Computed values

Calculations on In diffusing by the vacancy mechanism in tetragonal molybdenum disilicide [I4/mmm, #139] (on Si's site, paired with a vacancy of Si) with RPBE on r2SCAN geometries (remark: the same calculation in r2SCAN missed its lab check; may not be converged with the cell's size) yield an activation energy of diffusion at a fixed vacancy concentration of 0.54 eV. With PBEsol on r2SCAN geometries, we obtain for Ga diffusing by the vacancy mechanism in cubic rhodium aluminide [Pm-3m, #221] (on Al's site, paired with a vacancy of Al) (remark: the same calculation in r2SCAN missed its lab check) an activation energy of diffusion at a fixed vacancy concentration of 2.04 eV. With optB86b-vdW on r2SCAN geometries, we obtain for Ga migration by the vacancy mechanism in MoC [P-6m2] (on C's site, paired with a vacancy of C) (remark: the same calculation in r2SCAN missed its lab check) an activation energy of diffusion at a fixed vacancy concentration of 1.93 eV. Calculations on Li diffusing by the vacancy mechanism in cubic niobium(IV) carbide [Fm-3m, #225] (on Nb's site, paired with a vacancy of Nb) with DFT-r2SCAN (remark: this method missed its lab check; may not be converged with the cell's size) yield an activation energy of diffusion at a fixed vacancy concentration of 4.49 eV. Calculations on V migration by the vacancy mechanism in NbSi2 [P6222] (on Nb's site, paired with a vacancy of Nb) with DFT-r2SCAN (remark: this method missed its lab check; an upper bound) yield an activation energy of diffusion at a fixed vacancy concentration of 4.88 eV. Calculations on Be diffusing by the vacancy mechanism in hexagonal pentatitanium trisilicide [P63/mcm, #193] (on Ti's site, paired with a vacancy of Ti) with DFT-r2SCAN (remark: this method missed its lab check; an upper bound) yield an activation energy of diffusion at a fixed vacancy concentration of 2.43 eV. With RPBE on r2SCAN geometries, we obtain for La diffusing by the vacancy mechanism in trigonal tungsten semicarbide [P-31m, #162] (on W's site, paired with a vacancy of W) (remark: the same calculation in r2SCAN missed its lab check) an activation energy of diffusion at a fixed vacancy concentration of 2.02 eV. Calculations on Pd migration by the vacancy mechanism in MoP [P-6m2] (on P's site, paired with a vacancy of P) with optB86b-vdW on r2SCAN geometries (remark: the same calculation in r2SCAN missed its lab check) yield an activation energy of diffusion at a fixed vacancy concentration of 1.67 eV. Calculations on Fe migration by the vacancy mechanism in Mo3Si [Pm-3n] (on Mo's site, paired with a vacancy of Mo) with RPBE on r2SCAN geometries (remark: the same calculation in r2SCAN missed its lab check; an upper bound) yield an activation energy of diffusion at a fixed vacancy concentration of 2.00 eV. Calculations on Li migration by the vacancy mechanism in Ru2Al3 [I4/mmm] (on Al's site, paired with a vacancy of Al) with optB86b-vdW on r2SCAN geometries (remark: the same calculation in r2SCAN missed its lab check; an upper bound) yield an activation energy of diffusion at a fixed vacancy concentration of 0.86 eV. Calculations on Cd diffusing by the vacancy mechanism in hexagonal tantalum mononitride [P-6m2, #187] (on N's site, paired with a vacancy of N) with PBEsol on r2SCAN geometries (remark: the same calculation in r2SCAN missed its lab check; may not be converged with the cell's size; a structure wasn't relaxed in its final electronic state) yield an activation energy of diffusion at a fixed vacancy concentration of 2.59 eV. Calculations on Ag diffusing by the vacancy mechanism in hexagonal tantalum diboride [P6/mmm, #191] (on Ta's site, paired with a vacancy of Ta) with DFT-r2SCAN (remark: this method missed its lab check; the ideal crystal is unstable in this method; an upper bound) yield an activation energy of diffusion at a fixed vacancy concentration of 5.55 eV. With RPBE on r2SCAN geometries, we obtain for Ca diffusing by the vacancy mechanism in cubic tantalum monocarbide [Fm-3m, #225] (on Ta's site, paired with a vacancy of Ta) (remark: the same calculation in r2SCAN missed its lab check; a saddle isn't fully relaxed) an activation energy of diffusion at a fixed vacancy concentration of 5.38 eV. With PBEsol on r2SCAN geometries, we obtain for Si diffusing by the vacancy mechanism in tetragonal niobium trialuminide [I4/mmm, #139] (on Al's site, paired with a vacancy of Al) (remark: the same calculation in r2SCAN missed its lab check) an activation energy of diffusion at a fixed vacancy concentration of 0.76 eV. With RPBE on r2SCAN geometries, we obtain for La migration by the vacancy mechanism in Ta2AlC [P63/mmc] (on Al's site, paired with a vacancy of Al) (remark: the same calculation in r2SCAN missed its lab check; an upper bound) an activation energy of diffusion at a fixed vacancy concentration of 0.22 eV. Calculations on Sb diffusing by the vacancy mechanism in cubic intermetallic OsAl [Pm-3m, #221] (on Al's site, paired with a vacancy of Al) with optB86b-vdW on r2SCAN geometries (remark: the same calculation in r2SCAN missed its lab check; an upper bound) yield an activation energy of diffusion at a fixed vacancy concentration of 3.29 eV.